Computed values

Si0.5Ge0.5(100), with OH on each dimer's Si and H on its Ge, on alternate sides of the row, O atom (bonded to 2 Si of the surface; accepting an H bond from O) of reacted H2O2 (split into O (on Si), OH (on Si) and H2O (with OH from the slab, with no bond to the surface)), coverage 0.82 per nm² by r2SCAN on r2SCAN+rVV10 geometries (remark: one random arrangement of the alloy; other products may be lower) => Bader charge on O in the ground state -1.65 e, q$_{Bader}$(O) with the core hole (hole charge included) -0.98 e, Bader electron gain ΔN of the adsorbate in response to core ionization (overestimates the transferred charge) 0.31
amorphous In-Ga-Zn-O (In:Ga:Zn = 1:3:6), O vacancy (charge +1; the missing O was bonded to 3 In and 1 Zn; nearest metals In at 2.3 Å, Zn at 2.5 Å, In at 2.5 Å, In at 2.6 Å and In at 3.0 Å) by LAK on r2SCAN geometries (remark: not checked against measurements; a learned potential made the glass; it may ionize in a larger cell; this form is never the stable one in HSE06) => standard deviation σ of the entire In, Ga and H hyperfine pattern in ESR 320.4 mT, square root of the second central moment of the full EPR spectrum due to In, Ga and H hyperfine interactions without the nucleus contributing most 37.0 mT, fractional spin participation ratio in a supercell of approximately 150 atoms 0.072
CO adsorbate on a clean GaN(10$\bar{1}$0) substrate, molecular adsorption, coverage 1.01 nm⁻² by rev-vdW-DF2//r2SCAN+rVV10 (remark: not checked against measurements) => adsorption energy (negative if bound) -0.72 eV
Ga dangling bond with two As and one O back-bond near the Al$_2$O$_3$/Ga-terminated GaAs(001) interface, 0.5 Å into the GaAs from interface 2, the lower cation-terminated (001) face of GaAs against Al2O3, total charge 0, reaction: Ga• + HF → Ga-F + H by LC-ωPBE + transition-state theory with a kT/h prefactor (remark: one path at one site in one model; the released atom ends up bonded, not free; not checked against measurements) => log10 k_−1 (k_−1 in s⁻¹, reverse step, ZPE-corrected) at 125 °C -1.3, log10 k_−1 (k_−1 in s⁻¹, reverse step, ZPE-corrected) at 400 °C 4.7
cubic W (Pm$\bar{3}$n), Cu hopping between interstitial positions by DFT (r2SCAN) (remark: this method missed its lab check) => maximum saddle-point energy along the path, referenced to the guest atom on a substitutional site 5.32 eV
non-crystalline In-Zn oxide of metal composition In:Zn = 1:1, Zn atom (bonded to 4 O; 3.55 Å from the defect) at interstitial H (charge -1; as a hydroxyl; nearest metals Zn at 2.4 Å, Zn at 2.5 Å, In at 2.5 Å, In at 2.6 Å and In at 2.7 Å) by DFT (r2SCAN) (remark: such values missed their lab check; a learned potential made the glass; it may ionize in a larger cell; metals trap two of the electrons, and in HSE06 such forms are almost never as stable as charge +1; includes a lasting rearrangement of the glass) => zinc-67 quadrupolar coupling C_Q 25.2 MHz, η$_Q$ 0.46
clean monoclinic ZrO$_2$($\bar{1}$11), ordered monolayer of the carboxylic acid C11H5F17O2 (R-COOH → RCOO* + H*, R = 1H,1H,2H,2H-perfluorodecyl, H* on a surface anion), 3.38 molecules/nm², 3 per cell by BEEF-vdW on rev-vdW-DF2 geometries (remark: not checked against measurements) => average reaction energy per adsorbate (uncoated surface and gas as reference, negative = favourable) -2.58 eV
gas-phase reaction Ni(CO)3(NMe3) → Ni(CO)3 + NMe3 by a collision-limit estimate on ωB97M(2)//PBE0-D3(BJ) (remark: not checked against measurements) => log₁₀ of the upper-bound high-pressure-limit rate coefficient in s⁻¹ at 200 °C 5.5, log₁₀ of the upper-bound high-pressure-limit rate coefficient in s⁻¹ at 300 °C 7.8, log₁₀ of the upper-bound high-pressure-limit rate coefficient in s⁻¹ at 400 °C 9.5
WAlB (Cmcm), r2SCAN structure, axes c < a < b by LAK + Boltzmann transport with a constant mean free path (remark: the same calculation in r2SCAN missed its lab check; so anisotropic that a polycrystal's value can lie far from the mean) => single-band carrier concentration at 295 K from the absolute value of the mean R$_H$ 0.653 ×10²² cm⁻³, 295 K Hall mobility per nm of MFP 4.10 cm²/(V s)
P42/nmc-phase ZrO$_2$ whose cation sites are 12.5% Y and whose O sites are 3.12% vacant, the vacancies compensating the dopant, in-plane cell vectors of the polar phase's (111) plane scaled by 0% biaxial strain, own orientation of lowest energy, one special quasi-random Zr$_{28}$Y$_4$O$_{62}$ cell by DFT (r2SCAN) (remark: the same calculation in r2SCAN+rVV10 missed its lab check; the tetragonal cell is distorted, and is tetragonal only on average) => ε$_r$^S (static, mean) 33.7, static permittivity normal to the film at fixed strain, with its fourfold axis at about 55° to the film's normal 30.2, smallest principal static relative permittivity, strain-clamped 29.7, middle principal static relative permittivity at fixed strain 32.9, largest principal static ε$_r$ at constant strain 38.3
α-quartz SiO$_2$ (P3$_2$21), As–Al defect pair (As$_{\mathrm{Si}}$–Al$_{\mathrm{Si}}$), q = +1, S = 1/2, approximately C1 symmetry by DD-PBE0 on HSE06 geometries (remark: HSE06, which gave the structure, may spread the hole too far) => combined contribution of all aluminum atoms to the net spin magnetisation -0.01 electrons, combined contribution of all arsenic atoms to the net spin magnetisation 0.00 electrons, combined contribution of all oxygen atoms to the net spin magnetisation 1.02 electrons, combined contribution of all silicon atoms to the net spin magnetisation -0.01 electrons
single gas-phase pair of neutral N and Ba atoms, lowest electronic state found, relative to the separated-atom limit by scalar-relativistic PBE0 (remark: not checked against measurements) => interatomic potential at 1.1 Å 37.99 eV, interatomic potential at 1.2 Å 21.37 eV, interatomic potential at 1.3 Å 11.27 eV, interatomic potential at 1.4 Å 5.223 eV, interatomic potential at 1.5 Å 1.628 eV, interatomic potential at 1.6 Å -0.501 eV
amorphous Al$_2$O$_3$ with 7.2×10¹⁴ OH/cm², reaction MoF6 → MoF5* + F* at a full inhibitor layer of ethanol (bound by EtOH + OH* → C2H5O* + H2O; 5.4 per nm²), 1.11 nm² periodic slab, gas held at 10 Pa by transition-state theory on HSE06-D3(BJ)//r2SCAN+rVV10 (remark: not checked against measurements; one patch of a glass that a learned potential made; the slab has a lower form; with estimated vibrations) => log10[k(400 °C)/s⁻¹] for the adsorbed precursor state reacting 3.7
gas-phase ion-pair formation e⁻ + PtMe3 → PtMe2⁺ + CH3⁻ + e⁻ by ωB97M-V//ωB97X-D3(BJ) (remark: not checked against measurements) => reaction threshold energy from thermochemistry at 0 K 9.54 eV
clean Si(100)-p(2×2) surface with asymmetric dimers, surface Si atom (bonded to 4 Si, and to Zr of the adsorbate; 1.5 Å below the adsorbate-free surface's top heavy atom) beside reacted ZrCl4 (split into Cl2Zr (on Si) and 2 × Cl (on Si)), at a coverage of 0.85/nm² by r2SCAN+rVV10 (remark: other products may be lower) => Si-Si bond length (min) 2.32 Å, upper end of the Si–Si bond-length range 2.43 Å, Si–Zr bond length to the adsorbate 2.98 Å
zinc-blende GaP (F-43m), vacancy of Ga next to a vacancy of P, charge +2, spin 1, about Cs symmetry, nucleus: Ga with 4 P at 2.35 to 2.37 Å, 2.35 Å from the atom with the most spin by DD-PBE0 on HSE06 geometries (remark: the isotropic part lacks core polarization) => A$_{iso}$(⁶⁹Ga) -21.5 MHz, b(⁶⁹Ga) (axial hf term, A∥ = a + 2b) 1.13 MHz
CHOH_ads on ruthenium (0001) by rev-vdW-DF2 (remark: some starts fell apart, so it may be short-lived) => q$_{ads}$ (Bader) -0.39 e, ΔΦ upon adsorption (1 adsorbate per 1.02 nm²) -0.42 eV, upper end of the adsorbate's harmonic vibrational spectrum 3504 1/cm
one Nb atom on a free-standing octahedral (1T) ZrS$_2$ monolayer missing one S atom from its upper face by HSE06+rVV10 on r2SCAN+rVV10 geometries (remark: the same calculation in r2SCAN+rVV10 missed its lab check) => E$_{ads}$ at the most favorable site, referenced to the isolated atom, positive for binding 5.58 eV, saddle-point energy for permeation relative to the free atom -3.30 eV, lowest-energy-site energy with respect to an adatom on the pristine monolayer -0.56 eV, transition-state energy for passing through the sheet, relative to an adatom on the pristine sheet 1.71 eV
cubic ZnS (F$\bar{4}$3m), glide on (111) with slip vector 1/2[1$\bar{1}$0], shuffle set, 3% tensile strain normal to the slip plane, including work against the constant normal stress by DFT (r2SCAN) (remark: not checked against measurements) => unstable stacking-fault energy, also relaxed sideways 877 mJ/m², fractional slip displacement at the energy maximum, with lateral as well as normal relaxation 0.5
CaF2-type NiSi$_2$, orientation-averaged, single crystal, diffuse surface scattering (p = 0) by PBEsol + a Boltzmann size-effect model (remark: not checked against measurements; its bulk resistivity comes from a calculation that missed its lab check) => ρ(295 K) of a square wire, w = h = 5 nm 37.5 μΩ-cm, ρ(295 K) of a square wire, w = h = 10 nm 24.2 μΩ-cm, ρ(295 K) of a square wire, w = h = 20 nm 17.4 μΩ-cm, ρ(295 K) of a square wire, w = h = 50 nm 13.3 μΩ-cm
bare RuO2(110), reaction H2 → H* + H*, 1.18 nm² cell by rev-vdW-DF2//r2SCAN+rVV10 (remark: r2SCAN+rVV10 missed its lab check on barriers; its electronic state is in doubt; r2SCAN+rVV10's magnetism here may be an artefact) => ΔE‡ (from the adsorbed state) 0.34 eV, ΔE$_{TS}$ (vs. separated reactants) -0.16 eV
gas-phase reaction SiBr3CH3 → SiBr3 + CH3 by a collision-limit estimate on r2SCAN-D4//PBE0-D3(BJ) with Lindemann falloff (remark: not checked against measurements) => upper-limit log10 k (k in s⁻¹) at 300 °C with 100 Pa of N$_2$ as bath gas -12.7
gas-phase reaction Si(NEtMe)(OMe)3 → SiH(OMe)3 + MeN=CHMe by PBE0-D3(BJ) (remark: not checked against measurements) => reaction enthalpy at 298 K 154.0 kJ mol⁻¹, molar reaction entropy Δ_rS_m at 298 K and 1 bar 187 J/(mol K)
oxidation of the Ge–Ge bond in the Ge model cluster GeH(GeH$_3$)$_2$-GeH$_3$ by aqueous H$_2$O$_2$, +3 explicit H2O, 1 M etchant, 1-step oxidation by ωB97M-V/C-PCM//B3LYP-D4 (remark: this method missed its lab check; probably too high, as this functional overestimates saddles with a long O-O bond) => Gibbs energy of the transition state relative to the separated reactants (2 Ge-O bonds form, Ge-Ge breaks, O-O breaks and 4 H transfers, 25 °C) 180.0 kJ/mol